Simulation summary

Formula	Space group	System	Method	Remark	Highest Γ-point phonon frequency [cm^-1]
Cs2Al2Sb2S	C2/m	-	DFT-r2SCAN	without LO-TO splitting	387
Sr3ZnAl3Si2	P-62m	-	MACE-MPA-0 (machine-learned potential)	without LO-TO splitting	237
Sc4HfRu	P4/mmm	-	PET-MAD-S 1.6 (machine-learned potential)	without LO-TO splitting	276
CsYCdCl6	P312	on the lattice of CsYCdBr6	DFT-r2SCAN	without LO-TO splitting	243
MgZn4S3Te2	Imm2	+2% uniaxial strain along [100], other dimensions held	DFT-r2SCAN	without LO-TO splitting	348
Hf4CN2	I4/mmm	-	DFT-PBEsol	without LO-TO splitting	656
WPt3	I4/mmm	at 5 GPa	EAM (force field)	without LO-TO splitting	163
ordered NiSn1.25Ge0.75	P-43m	+2.4% uniaxial deformation along [001]	PET-OMat-S (machine-learned potential)	without LO-TO splitting	201
Mg3BN3	P4/mmm	-	DFT-r2SCAN	without LO-TO splitting	1777
inverse Heusler Ti2CoSi	-	lattice fixed to that of Ti2CoGa	DFT-r2SCAN	without LO-TO splitting	316
Sc3Cu2Zn	P4/mmm	-1% uniaxial deformation along [110]	DFT-HSE06	without LO-TO splitting	234
LiTiNO	Pmmn	-	SevenNet-l3i5 (machine-learned potential)	without LO-TO splitting	630
Zr3Cu	P4/mmm	-	DFT-HSE06	without LO-TO splitting	193
Hf3Si3N8	R-3m	-	MACE-MPA-0 (machine-learned potential)	without LO-TO splitting	826
MgIn2HfO6	R3	-3% uniaxial deformation along [11-20]	DFT-r2SCAN	without LO-TO splitting	680
CsBe4P3	P4/mmm	-	DFT-PBEsol	without LO-TO splitting	610
Si5CGe4	R3m	-2% uniaxial strain along [0001]	SevenNet-l3i5 (machine-learned potential)	without LO-TO splitting	694
V2Fe	P-3m1	-	DFT-HSE06	without LO-TO splitting	328
AlVO4	Cmcm	on the lattice of ScVO4	DFT-PBEsol	without LO-TO splitting	930
CoCu7	Fm-3m	-	HSE12	not the ground state; doubtful; without LO-TO splitting	246
Ag2CdGeSe2Te2	C2	-1% uniaxial deformation along [010]	PET-MAD-S 1.6 (machine-learned potential)	without LO-TO splitting	246
TaNbAsP	Pmm2	under biaxial strain of -3% in the (001) plane, other dimensions fixed	DFT-r2SCAN	without LO-TO splitting	412
D019 Ti3Sn	P63/mmc	-	optB88-vdW	without LO-TO splitting	257
Hf4ZnAlC2	P-6m2	-	SevenNet-0 (machine-learned potential)	without LO-TO splitting	529